First-principles data

## gaseous Ga(SiCl3)Cl2, name: dichloro(trichlorosilyl)gallium
ωB97M-V//ωB97X-D3(BJ) results
Cl 3p share of the orbital emptied by vertical ionization: 67 %
Si 3p share of the orbital emptied by vertical ionization: 11 %
Ga 4s share of the orbital emptied by vertical ionization: 6 %
Ga 4p share of the orbital emptied by vertical ionization: 6 %
Si 3s share of the orbital emptied by vertical ionization: 5 %
share of the orbital emptied by vertical ionization that lies outside the free atoms' occupied shells: 6 %

## gaseous LaCl3(AsH3), name: (arsine)trichlorolanthanum
ωB97M-V//ωB97X-D3(BJ) results
Cl 3p share of the orbital emptied by vertical ionization: 73 %
As 4p share of the orbital emptied by vertical ionization: 16 %
root-mean-square radius of the orbital emptied by vertical ionization: 2.7 Å

## gaseous PtCl3, name: platinum trichloride
ωB97M-V//ωB97X-D3(BJ) results
Cl 3p share of the orbital emptied by vertical ionization: 56 %
Pt 5d share of the orbital emptied by vertical ionization: 44 %
root-mean-square radius of the orbital emptied by vertical ionization: 1.9 Å

## gaseous AlFCl2, name: dichlorofluoroaluminium
ωB97M-V//ωB97X-D3(BJ) results
Cl 3p share of the orbital emptied by vertical ionization: 97 %
root-mean-square radius of the orbital emptied by vertical ionization: 2.1 Å

## gaseous AlCl3(CO), name: carbonyltrichloroaluminium
ωB97M-V//ωB97X-D3(BJ) results
Cl 3p share of the orbital emptied by vertical ionization: 100 %
root-mean-square radius of the orbital emptied by vertical ionization: 2.3 Å